hybrid DFT (HSE06) run on trigonal YScCTe in P-3m1, #164 finished: DOS near EF (about ±0.2 eV) = 0.108 states/eV per atom